DFT results

* ScAlN2 in R-3m, rhombohedral, (11-20) slab, 4.6 Å thick: SCAN (remark: doubtful: it includes the strain energy of another functional's geometry) γ_surf 3.19 J/m^2
* Ti2CN in P-3m1, trigonal, (11-20) slab, 9.0 Å thick: optB88-vdW (remark: doubtful: it includes the strain energy of another functional's geometry) γ_surf 3.25 J/m^2